a collision-limit estimate on ωB97M-V//PBE0-D3(BJ) predicts that the gas-phase reaction ReCp(CO)2(NCMe) → ReCp(CO)2 + MeCN (NCMe: acetonitrile) (remark: not checked against measurements) has a log10 of an upper bound on the high-pressure rate constant in s⁻¹ (200 °C) of -0.4 and a log10 of an upper bound on the high-pressure rate constant in s⁻¹ (300 °C) of 2.8.
a collision-limit estimate on r2SCAN-D4//PBE0-D3(BJ) predicts that the gas-phase reaction Rh(Me-amd)3 → Rh(Me-amd)2 + Me-amd (Me-amd: N,N'-dimethylacetamidinato) (remark: not checked against measurements) has a log10 of an upper bound on the high-pressure rate constant in s⁻¹ (300 °C) of -0.5 and a log10 of an upper bound on the high-pressure rate constant in s⁻¹ (400 °C) of 2.6.
a collision-limit estimate on PBE0-D3(BJ) predicts that the gas-phase reaction WOCl4(PH3) → WOCl4 + PH3 (remark: not checked against measurements) has a log10 of an upper bound on the high-pressure rate constant in s⁻¹ (200 °C) of 12.0 and a log10 of an upper bound on the high-pressure rate constant in s⁻¹ (300 °C) of 12.9.
a collision-limit estimate on r2SCAN-D4//PBE0-D3(BJ) gives the gas-phase reaction Re(CF3)(CO)5 → Re(CO)5 + CF3 (remark: not checked against measurements) a log10 of an upper bound on the high-pressure rate constant in s⁻¹ (200 °C) of -8.2, a log10 of an upper bound on the high-pressure rate constant in s⁻¹ (300 °C) of -3.4 and a log10 of an upper bound on the high-pressure rate constant in s⁻¹ (400 °C) of 0.0.
a collision-limit estimate on CCSD(T)//PBE0-D3(BJ) gives the gas-phase reaction MoCl4(NCMe)2 → MoCl4(NCMe) + MeCN (NCMe: acetonitrile) (remark: not checked against measurements) a log10 of an upper bound on the high-pressure rate constant in s⁻¹ (200 °C) of 12.8.
a collision-limit estimate on CCSD(T)//PBE0-D3(BJ) gives the gas-phase reaction Ga(SiH3)Cl2 → Ga(SiH3)Cl + Cl (remark: not checked against measurements) a log10 of an upper bound on the high-pressure rate constant in s⁻¹ (200 °C) of -28.6, a log10 of an upper bound on the high-pressure rate constant in s⁻¹ (300 °C) of -20.6 and a log10 of an upper bound on the high-pressure rate constant in s⁻¹ (400 °C) of -15.0.
a collision-limit estimate on PBE0-D3(BJ) predicts that the gas-phase reaction WCl2(OiPr)4 → WCl2(OiPr)3 + OiPr (remark: not checked against measurements) has a log10 of an upper bound on the high-pressure rate constant in s⁻¹ (400 °C) of -2.9.
a collision-limit estimate on PBE0-D3(BJ) predicts that the gas-phase reaction Sc(iPr)3 → Sc(iPr)2 + iPr (remark: not checked against measurements) has a log10 of an upper bound on the high-pressure rate constant in s⁻¹ (400 °C) of 0.1.
a collision-limit estimate on r2SCAN-D4//PBE0-D3(BJ) gives the gas-phase reaction Ti(NHtBu)(OMe)3 → Ti(OMe)3 + NHtBu (remark: not checked against measurements) a log10 of an upper bound on the high-pressure rate constant in s⁻¹ (200 °C) of -15.1, a log10 of an upper bound on the high-pressure rate constant in s⁻¹ (300 °C) of -8.8 and a log10 of an upper bound on the high-pressure rate constant in s⁻¹ (400 °C) of -4.4.
a collision-limit estimate on r2SCAN-D4//PBE0-D3(BJ) gives the gas-phase reaction CoCl2(PH3) → CoCl2 + PH3 (remark: not checked against measurements) a log10 of an upper bound on the high-pressure rate constant in s⁻¹ (300 °C) of 9.5.